Computed values

orthorhombic AlGaCaSe4 (space group Cmcm, orthorhombic) by hybrid DFT (HSE06) => effective mass of electrons 0.22 m₀
triclinic AgTa2Br12 (space group P-1, triclinic) by DFT (LDA) (remark: doubtful: it includes the strain energy of another functional's geometry) => formation enthalpy -1.1 eV per atom
Zr2Co (space group I4/mmm) by DFT (r2SCAN) (remark: without LO-TO splitting) => top zone-centre optical mode 228 1/cm
orthorhombic SnNi4Y (space group Cmmm, orthorhombic) by WC => volume per atom 15 Å^3/atom